Calculated properties

| formula | functional | remark | thermodynamic energy threshold E_thr at 0 K [eV] |
|---|---|---|---|
| TeOBr + O⁺ + 2e⁻ channel in the electron ionization of gas-phase TeO2Br | r²SCAN-D4//ωB97X-D3(BJ) | not checked against measurements | 16.35 |